4H-structured GdAlO₃, P31c phase, no external stress / HSE06 on r2SCAN+rVV10 geometries (remark: not checked against measurements; the 4H hexagonal cell's phonons weren't tested; 4f levels left out) / computed energy band gap: 6.53 eV
cobalt disilicide (No. 225), isolated 1.23 nm thick (111) slab, atomic layers: 12, termination: Si on Co (both surfaces), as-cut outer layer spacing: 0.77 Å, adsorbate: O (ordered, top surface), coverage: 8.2 atoms/nm², temperature: 300 K, current direction: [101̄] / RPBE on rescaled r2SCAN geometries (remark: not checked against measurements) / ballistic conductance per width G/W at -0.2 eV relative to the Fermi level: 12.3 G₀/nm / ballistic conductance per width G/W at -0.1 eV relative to the Fermi level: 12.1 G₀/nm / ballistic conductance per width G/W at +0.1 eV relative to the Fermi level: 11.7 G₀/nm / ballistic conductance per width G/W at +0.2 eV relative to the Fermi level: 10.7 G₀/nm
P-doped Σ3 (111)[11̄0] symmetric tilt grain boundary of fcc Cu, one segregated atom for every 0.66 nm² of boundary / DFT-PBEsol (remark: the same calculation in r2SCAN missed its lab check) / E_seg,min (from a bulk Cu substitutional site, negative if bound): -0.03 eV
amorphous In-Ga-Zn-O (In:Ga:Zn = 2:1:3), O atom (bonded to 1 In and 3 Zn; 3.40 Å from the defect) at interstitial H (charge -1; as a hydroxyl; nearest metals Zn at 2.5 Å, Zn at 2.5 Å, Zn at 2.6 Å, In at 2.7 Å and In at 2.7 Å) / DFT-r2SCAN (remark: not checked against measurements; a learned potential made the glass; metals trap two of the electrons, and in HSE06 such forms are almost never as stable as charge +1; includes a lasting rearrangement of the glass; without the cell's charged background, about 0.2 eV higher per unit of positive charge; with the core hole its sign may differ) / initial-state O 1s core-level shift (CLS) from the mean O binding energy in the defect-free film: -0.57 eV / ΔEB(O 1s, initial state) with respect to the same site in the defect-free cell: -0.12 eV
bare Ru(0001) surface, tetrakis(dimethylamido)hafnium adsorbed on a full inhibitor layer of 1,3-dimethylimidazol-2-ylidene (bound by IMe → C5H7N2* + ½ H2; 3.8 per nm²), less one molecule per cell,, supercell area of 1.57 nm² / transition-state theory on r2SCAN+rVV10 (remark: not checked against measurements; with estimated vibrations) / Arrhenius desorption activation energy of the intact molecule at 250 °C: 0.97 eV / log10(A_des / s⁻¹) for molecular desorption at 250 °C: 19.1 / log10(k_des/s⁻¹) for molecular desorption at 150 °C: 7.6 / log10(k_des/s⁻¹) for molecular desorption at 250 °C: 9.8 / log10(k_des/s⁻¹) for molecular desorption at 350 °C: 11.3
Ni(PF₃)₄ on Ni-terminated δ-Ni₂Si(100), indexed with b < a < c / r2SCAN+rVV10//rev-vdW-DF2 (remark: the same calculation in rev-vdW-DF2 missed its lab check on binding energies; some starts fell apart, so it may be short-lived) / harmonic-oscillator adsorption free energy at 10 Pa, 200 °C: 0.57 eV / harmonic-oscillator adsorption free energy at 10 Pa, 300 °C: 0.84 eV / harmonic-oscillator adsorption free energy at 10 Pa, 400 °C: 1.12 eV
amorphous Al₂O₃ with 7.2×10¹⁴ OH/cm², reaction O-H* + Mo(NtBu)2(NMe2)2 → O-Mo(NtBu)2(NMe2)* + HNMe2 (Mo(NtBu)2(NMe2)2 = bis(tert-butylimido)bis(dimethylamido)molybdenum) at a full inhibitor layer of ethanol (bound by EtOH + OH* → C2H5O* + H2O; 5.4 per nm²), supercell area of 1.11 nm² / ωB97M-V//r2SCAN+rVV10 (remark: not checked against measurements; a surface atom is drawn up, over an unknown barrier; one patch of a glass that a learned potential made; the separated products may be too high; the slab has a lower form) / E(separated products) − E(separated reactants): 0.98 eV
ScAl7N8 (Cm), Ni on Al's site, an ordered alloy, on the 2a site with 4 N neighbours at a mean 1.91 Å / r2SCAN with HSE06 band edges (remark: less sure for a partly filled d or f shell; a charge may not be stable; an unsure finite-size correction; the host's gap may be too narrow; this method missed its lab check) / (3-/2-) charge transition level above the VBM: 5.31 eV / (3-/2-) charge transition level below the CBM: 0.04 eV